Compound; Case; Theory; Remark; Result
amorphous Ga-Zn oxide (Ga:Zn = 1:5); Zn atom (bonded to 4 O at 1.88 to 2.04 Å), defect-free, quenched sample 4; r2SCAN with semicore states; "such values missed their lab check; a learned potential made the glass"; ⁶⁷Zn NQCC (C_Q) 24.8 MHz
Ga-Zn-O in the amorphous phase (Ga:Zn at. ratio 1:1); Zn atom (bonded to 4 O at 1.94 to 2.02 Å) (the higher in coupling of 2 such), melt-quench model no. 5, without defects; r2SCAN with semicore states; "such values missed their lab check; a learned potential made the glass"; ⁶⁷Zn NQCC (C_Q) 24.7 MHz
Ga-Zn-O in the amorphous phase (Ga:Zn at. ratio 1:2); "Zn atom (bonded to 3 O; to 4 O without the defect; 2.18 Å from the defect) at an O vacancy (charge 0; the missing O was bonded to 1 Ga and 3 Zn; nearest metals Zn at 1.5 Å, Ga at 1.7 Å, Zn at 2.2 Å, Zn at 2.2 Å and Zn at 3.3 Å)"; HSE06 on r2SCAN geometries; "such values missed their lab check; a learned potential made the glass"; ⁶⁷Zn NQCC (C_Q) 29.2 MHz
In-Zn-O in the amorphous phase (In:Zn at. ratio 1:5); "Zn atom (bonded to 4 O; 3.76 Å from the defect) at an O vacancy holding one H (charge -1; as H on metal; the missing O was bonded to 1 In and 3 Zn; nearest metals Zn at 1.8 Å, Zn at 2.0 Å, Zn at 2.2 Å, In at 2.7 Å and Zn at 3.0 Å)"; r2SCAN meta-GGA; "such values missed their lab check; a learned potential made the glass; it may ionize in a larger cell; metals trap two of the electrons, and in HSE06 such forms are almost never as stable as charge +1; includes a lasting rearrangement of the glass"; "⁶⁷Zn NQCC (C_Q) 24.6 MHz; quadrupolar asymmetry parameter ηQ 0.51"
In-Zn-O in the amorphous phase (In:Zn at. ratio 1:2); "Zn atom (bonded to 4 O; to 5 O without the defect; 2.03 Å from the defect) at an O vacancy (charge +2; the missing O was bonded to 1 In and 3 Zn; nearest metals Zn at 2.0 Å, Zn at 2.1 Å, Zn at 2.5 Å, In at 2.8 Å and In at 2.9 Å)"; LAK on r2SCAN geometries; "such values missed their lab check; a learned potential made the glass; includes a lasting rearrangement of the glass"; ⁶⁷Zn NQCC (C_Q) -17.9 MHz
In-Zn-O in the amorphous phase (In:Zn at. ratio 1:3); "Zn atom (bonded to 4 O; 3.17 Å from the defect) at interstitial H (charge -1; as a hydroxyl; nearest metals Zn at 2.5 Å, Zn at 2.6 Å, Zn at 2.7 Å, Zn at 2.7 Å and In at 2.9 Å)"; HSE06 on r2SCAN geometries; "such values missed their lab check; a learned potential made the glass; it may ionize in a larger cell; metals trap two of the electrons, and in HSE06 such forms are almost never as stable as charge +1; includes a lasting rearrangement of the glass"; ⁶⁷Zn NQCC (C_Q) 14.9 MHz
amorphous In-Ga-Zn-O (In:Ga:Zn = 2:1:3); "Zn atom (bonded to 4 O; 2.36 Å from the defect) at interstitial H (charge +1; as a hydroxyl; nearest metals Zn at 2.4 Å, Zn at 2.5 Å, In at 2.5 Å, Ga at 2.7 Å and In at 2.7 Å)"; LAK on r2SCAN geometries; "such values missed their lab check; a learned potential made the glass; includes a lasting rearrangement of the glass"; ⁶⁷Zn NQCC (C_Q) -20.9 MHz